With r²SCAN, we obtain for the (010) facet of Cd2PbSeTe2 (Cm) (film 9.0 angstroms in thickness) an E_vac − E_VBM of 5.17 eV.
Calculations on the (11-20) facet of BiGaCsH (P3m1) (film 13.6 angstroms in thickness) with HSE yield an E_vac − E_VBM of 3.91 eV.
Calculations on the (110) surface of YScN2 (I41/amd) (9.9 Å film) with AM05 yield an E_vac − E_VBM of 2.78 eV.
With HSE, we obtain for the (100) facet of ordered CdSn0.5Ge0.5P2 (I-4) (film 11.6 angstroms in thickness) an E_vac − E_VBM of 5.29 eV.
Calculations on the (101) facet of ZnLaPO (P4/nmm) (film 7.3 angstroms in thickness) with r2SCAN+D3(BJ) yield an E_vac − E_VBM of 3.07 eV.
With HSEsol, we obtain for the (010) facet of Zn2MgSrF8 (Cmmm) (film 7.0 angstroms in thickness) an E_vac − E_VBM of 9.60 eV.
Calculations on the (110) facet of lutetium pyrogermanate (Lu2Ge2O7) (C2/m) (film 5.4 angstroms in thickness) with HLE16 yield an E_vac − E_VBM of 8.23 eV.
Calculations on the (100) facet of ordered Ga0.6Al0.4Sb (C2) (film 9.7 angstroms in thickness) with rev-vdW-DF2 yield an E_vac − E_VBM of 4.95 eV.